Computed values

| crystal | symmetry | system | theory | remark | result | lab value |
|---|---|---|---|---|---|---|
| Ta2Si | I4/mcm | - | r²SCAN | - | a 6.172 Å; c-axis lattice parameter 5.044 Å; density 13.48 g/cm³; ⟨dNN⟩ 2.595 Å; shortest Ta nearest-neighbour distance 2.631 Å; longest Ta–X distance (X = first-shell neighbor) 3.265 Å | a = 6.142, c = 5.029 Å (C16), density = 13.554 g/cm³ (X-ray) |
| BaCa₂Ta₂O₈ | R3m, rhombohedral | - | GGA-PBEsol | - | orientationally averaged electronic relative permittivity εr,∞ 3.740; isotropically averaged refractive index n(λ → ∞) 1.934; optical birefringence (extraordinary minus ordinary) 0.062 | - |
| HfCdZn₄ | P4/mmm, tetragonal | - | PET-MAD-S 1.6 (machine-learned potential) | - | ΔHf -0.1 eV per atom | - |
| Ag3SbS2Te2 | C2 | - | r²SCAN | - | highest phonon frequency at q = 0 for the cell used in the calculation 317.4 cm-1 | - |
| MgCd3SeTe3 | Pmm2 | - | PBE0-1/3 | - | calculated direct band gap 2.925 eV | - |
| Y₂TeSeF₂ | C2/m, monoclinic | - | TM | - | calculated energy gap 1.0 eV | - |
| Mg2NH | R-3m | - | r²SCAN | - | ΔHf -0.6 eV per atom | - |
| ZrV2O | Cmmm | - | GGA-PBEsol | - | cell volume per atom 13 A^3/atom | - |
| LaCoNiP₂ | I4̄m2, tetragonal | +1% equibiaxial strain in (001) | PBEsol+DMFT | - | largest screened d-shell local moment in the paramagnetic phase 0.443 Bohr magnetons; maximum short-time (τ = 0) d-shell moment 1.441 Bohr magnetons; mass enhancement factor 1.439 | - |
| CsBeAs | P6₃/mmc, hexagonal | - | WC | - | bulk modulus B0 39 GPa | - |
| GaAl₂B₂N₅ | R3m, rhombohedral | -0.75% equibiaxial strain in (0001) | vdW-DF2 | - | calculated direct band gap 4.076 eV | - |
| Mg2Cd2SeTe3 | Fmm2 | - | HISS | - | calculated direct band gap 2.568 eV | - |
| TaNi5 | Cmmm | - | r²SCAN+SOC | - | electronic density of states near the Fermi level (within about 0.2 eV) 0.770 states/eV per atom | - |
| Be₃ZnO₄ | I4̄2m, tetragonal | - | HSE06+BSE | - | index of refraction n at a wavelength of 589 nm accounting for electron-hole attraction 1.810 | - |
| In₄Ga₂P₃As₃ | P3m1, trigonal | - | PET-OMat-S (machine-learned potential) | - | bulk modulus B0 56 GPa | - |
| NbNi₂In | Fm3̄m, cubic | - | GGA-PBEsol | without LO-TO splitting | highest optical phonon frequency at Γ 196 cm-1 | - |
| InSn | Pm3̄m, cubic | - | vdW-DF3-opt2 | - | cell volume per atom 27 A^3/atom | - |
| VS2 | R3m | -1.2% uniaxial strain along [1-100] | SCAN+rVV10 | - | magnetization M 0.3 μB/atom | - |
| CdSbCl | P2₁/m, monoclinic | - | optB88-vdW | - | bulk modulus B0 24 GPa | - |
| AuInTe₂ | P1, triclinic | - | GGA-PBEsol | - | vt (polycrystal) 1.257 km/s; ΘD (elastic) 135.0 K | - |
| chalcopyrite silver aluminum disulfide | I4̄2d, tetragonal | - | HSE | - | ΔHf -0.9 eV per atom | - |
| Li6PO5I | F-43m | - | GGA-PBEsol | - | ΔHf -2.2 eV per atom | - |
| L12 Pt3Cu | Pm-3m | - | HSE | - | cell volume per atom 14 A^3/atom | - |
| yttrium oxytelluride (Y₂O₂Te) | I4/mmm, tetragonal | +0.8% equibiaxial strain in (110) | MN15-L | - | calculated energy gap 1.2 eV | - |
| In₃Ga₂P₄As | Imm2, orthorhombic | -0.5% equibiaxial strain in (001) | GGA-PBEsol | - | calculated energy gap 0.5 eV | - |
| PdIrGeSi | P4mm | - | PET-OMat-S (machine-learned potential) | - | cell volume per atom 15 A^3/atom | - |
| Mo3B4 | Immm | on the lattice of Ta3B4 | r²SCAN | - | frequency of the lowest Γ-point optical mode (negative values denote imaginary frequencies) -65.63 cm-1 | - |
| CaMgTi₂O₆ | R3, rhombohedral | - | SOGGA | - | alloy formation enthalpy from the R3̄ parent compounds MgTiO₃ and CaTiO₃ 6.025 meV/atom | - |
| aluminum orthoniobate (AlNbO₄) | P2₁/c, monoclinic | - | GGA-PBEsol | - | ΔHf -2.8 eV per atom | - |
| BiSb₃Nb₄O₁₆ | P1, triclinic | - | GGA-PBEsol | doubtful: the cell isn't fully relaxed | orientationally averaged electronic relative permittivity εr,∞ 6.263; isotropically averaged refractive index n(λ → ∞) 2.502 | - |
| ZrPbO₄ | I4₁md, tetragonal | - | GGA-PBEsol | doubtful | orientationally averaged electronic relative permittivity εr,∞ 6.225; isotropically averaged refractive index n(λ → ∞) 2.495 | - |
| 2H-carborundum | - | +1.6% equibiaxial strain in (112̄0) | GGA-PBEsol | - | ΔE vs. the undeformed cell 8.950 meV/atom; mean in-plane stress (negative in compression) 8.476 GPa | - |